r²SCAN gives AuCu2AsSe4 (I-42m, No. 121) an average Bader charge of Cu of 0.45 e, an average Bader charge of Au of 0.05 e, an average Bader charge of As of 0.56 e and an average Bader charge of Se of -0.38 e.

r²SCAN gives intermetallic PdCuZn (I4mm, No. 107) an average Bader charge of Pd of -0.42 e, an average Bader charge of Cu of 0.05 e and an average Bader charge of Zn of 0.37 e.

r²SCAN gives intermetallic Y2RuAu (P4/mmm, No. 123) an average Bader charge of Y of 1.60 e, an average Bader charge of Ru of -1.76 e and an average Bader charge of Au of -1.45 e.

r2SCAN+rVV10 predicts that SnPo (R3m, No. 160) has an average Bader charge of Sn of 0.49 e and an average Bader charge of Po of -0.49 e.

r2SCAN+U gives perovskite VYO3 (Pnma, No. 62) an average Bader charge of Y of 2.23 e, an average Bader charge of V of 1.92 e and an average Bader charge of O of -1.38 e.

r2SCAN+rVV10 predicts that Ba2CdP2 (barium cadmium phosphide) (Cmc21, No. 36) has an average Bader charge of Ba of 1.31 e, an average Bader charge of Cd of 0.37 e and an average Bader charge of P of -1.50 e.

r²SCAN gives intermetallic V2Mn3Ga (Cmmm, No. 65) an average Bader charge of V of 0.59 e, an average Bader charge of Mn of -0.22 e and an average Bader charge of Ga of -0.52 e.

r2SCAN+U gives CsSrCrF6 (cesium strontium chromium fluoride) (Imma, No. 74) an average Bader charge of Cs of 0.94 e, an average Bader charge of Sr of 1.73 e, an average Bader charge of Cr of 2.06 e and an average Bader charge of F of -0.79 e.

r²SCAN predicts that intermetallic Nb5Mo4Au (P4/mmm, No. 123) has an average Bader charge of Nb of 0.70 e, an average Bader charge of Mo of -0.56 e and an average Bader charge of Au of -1.25 e.

r²SCAN gives Ca8Cu3In4N5 (calcium copper indium nitride) (Immm, No. 71) an average Bader charge of Ca of 1.40 e, an average Bader charge of Cu of 0.13 e, an average Bader charge of In of -0.67 e and an average Bader charge of N of -1.78 e.

r²SCAN gives intermetallic Sr3CuAu3 (C2/m, No. 12) an average Bader charge of Sr of 1.37 e, an average Bader charge of Cu of -0.33 e and an average Bader charge of Au of -1.26 e.

r²SCAN predicts that intermetallic CaMg15 (P-6m2, No. 187) has an average Bader charge of Ca of 1.14 e and an average Bader charge of Mg of -0.08 e.